{"formula": "ZnPdLa2O6", "sg": "#148", "xc": "SCAN+rVV10", "calculated VBM–CBM gap [eV]": 1.92}
{"formula": "Hf4Ta2TiZrGe4", "sg": "#25", "xc": "vdW-DF", "electronic density of states near the Fermi level (within about 0.4 eV) [states/eV per atom]": 0.702}
{"formula": "ZrCr2AlC2", "sg": "P63/mmc", "xc": "r²SCAN+rVV10", "electronic density of states near the Fermi level (within about 0.4 eV) [states/eV per atom]": 0.419, "electron spin polarization in an energy window around EF [%]": 44.29, "largest single-site spin moment (m_max) [μB]": 1.945}
{"formula": "PdTe2Br6", "sg": "#2", "case": "pressure: 2 GPa", "xc": "MS-B86bl", "directional harmonic mean hole mass ⟨1/mh*⟩⁻¹ [m_e]": 0.896}
{"formula": "IrLaMgGe2", "sg": "#119", "case": "uniaxial strain ∥ [001]: +1.2%", "xc": "DFT (r2SCAN)", "a [Å]": 4.187, "c lattice constant [Å]": 11.27, "ρ_calc [g/cm³]": 8.413, "mean nearest-neighbor separation [Å]": 2.715, "shortest Ge nearest-neighbour distance [Å]": 2.585, "longest Ge bond length in the first coordination shell [Å]": 2.603}
{"formula": "CaLaY2Te4", "sg": "P2/m", "case": "+0.8% uniaxial strain along [001]", "xc": "hybrid DFT (HSE06)", "calculated VBM–CBM gap [eV]": 0.00}
{"formula": "SnO", "sg": "#29", "case": "under uniaxial strain of +3% in the [100] direction, other dimensions fixed", "xc": "rev-vdW-DF2", "directional harmonic mean hole mass ⟨1/mh*⟩⁻¹ [m_e]": 1.117, "median ħω of optical transitions [eV]": 4.257, "elastic strain energy [meV atom⁻¹]": 1.735, "longitudinal stress in uniaxial tension (+) or compression (−) [GPa]": 1.193}
{"formula": "Ca2Hf2ZrO8", "sg": "C2/m", "xc": "DFT (r2SCAN)", "average volume per atom [Å³ per atom]": 14.1}